Crystal  Symmetry  Case  Functional  Remark  Result
gaseous CF2=CFCH=CH2  -  name: 1,1,2-trifluoro-1,3-butadiene  binary-encounter-Bethe (BEB) theory on Hartree-Fock orbitals with an ωB97M-V threshold  not checked against measurements  peak position of the electron-impact ionization cross section 97 eV
scission of chemisorbed Co(CH2CHCH) into adsorbed Co and adsorbed CH2CHCH on Si-terminated CoSi2(111)  -  -  r²SCAN+rVV10//rev-vdW-DF2  the same calculation in rev-vdW-DF2 missed its lab check; the barrier may be too low, as DFT didn't follow the whole path  E_TS − E_IS, with the adsorbed reactant as initial state 0.56 eV
CuCl (110)  -  ligand transfer Cl* + CF3COOH → CF3COO* + HCl, which hands CF3COO to a top Cu atom (originally bonded to 3 Cl), 1.60 nm² cell  RPBE//r²SCAN+rVV10  r2SCAN+rVV10 missed its lab check on barriers; a higher saddle may lie on the way; no saddle was found; the ligand ends on another atom; the whole slab distorted, so it may not be the real surface  max_(i<j) (E_j − E_i) along the reaction path, including desorption 0.80 eV
Y3NiAl3Ge2  P-62m  r2SCAN structure  PBEsol + Boltzmann transport with a constant relaxation time  the same calculation in r2SCAN missed its lab check on Hall coefficients for a constant mean free path; a component's sign depends on the scattering that is assumed  ordinary low-field Hall coefficient R_H for B ∥ a at 295 K (negative for electrons) 0.350 ×10⁻¹⁰ m³/C; ordinary weak-field Hall coefficient at 295 K with the field along the c axis (negative for electron-like carriers) -2.27 ×10⁻¹⁰ m³/C; direction-averaged ordinary low-field Hall coefficient R_H at 295 K (negative for electrons) -0.522 ×10⁻¹⁰ m³/C